| Compound | Space group | System | Method | Remark | Result |
|---|---|---|---|---|---|
| Cs₂CdFeC₆N₆ | Fm3̄m, no. 225 | n-type carriers | HSE06 + SOC | - | 300 K Seebeck coefficient when doped to 1e+18 carriers per cubic centimeter -424 μV/K; 300 K Seebeck coefficient when doped to 1e+19 carriers per cubic centimeter -232 μV/K; 300 K Seebeck coefficient when doped to 1e+20 carriers per cubic centimeter -77 μV/K; 300 K Seebeck coefficient when doped to 1e+21 carriers per cubic centimeter -45 μV/K |
| In₄CdAs₄Se | R3m, no. 160 | p-type carriers | r2SCAN + SOC | The undoped crystal's own electrons and holes change the coefficient by 10 μV/K or more up to 10¹⁸ per cm³ at 300 K, up to 10¹⁹ at 600 K and up to 10²⁰ at 900 K, and the second set's often at heavier doping and lower temperature too. Those values, of which some even have their sign reversed, hang on the gap, and on giving electrons and holes the same relaxation time. r2SCAN usually makes a gap too narrow. HSE06 gives these bands a gap of 0.35 eV | 300 K Seebeck coefficient when doped to 1e+19 carriers per cubic centimeter 164 μV/K |
| Bi₄Te₅S | Cm, no. 8 | p-type carriers | r2SCAN + SOC | The undoped crystal's own electrons and holes change the coefficient by 10 μV/K or more up to 10¹⁹ per cm³ at 300 K, up to 10²⁰ at 600 K and up to 10²⁰ at 900 K, and the second set's often at heavier doping and lower temperature too. Those values hang on the gap, and on giving electrons and holes the same relaxation time. r2SCAN usually makes a gap too narrow. HSE06 gives these bands a gap of 0.04 eV | 300 K Seebeck coefficient when doped to 1e+21 carriers per cubic centimeter 34 μV/K |